First-principles data

According to DFT-LDA, Y2GeSiO7 (No. 8) (ε = +3% along [001], all other strain components zero) has a calculated band gap of 4.23 eV. According to DFT (PBE), a sheet of SnSTe (on the lattice of MoSTe) (remark: doubtful) has an E_vac − E_F of 6.05 eV. According to DFT (PBE), PtCu (I41/amd) (on the lattice of NiCu) has a density of states within about 0.2 eV of the Fermi energy of 0.647 states/eV per atom, an average band velocity magnitude at E_F of 3.451 10⁵ m/s, a direction-averaged Drude plasma frequency of 5.109 eV, an in-plane Drude plasma frequency of 4.969 eV, a bare c-axis plasma frequency ω_p,c of 5.379 eV and a ρ × λ (directional average) of 10.34 10⁻¹⁶ Ω m². At the DFT (PBE) level, KAuS5 (Ibam) (+1.2% shear strain between [010] and [001]) shows a calculated band gap of 1.79 eV.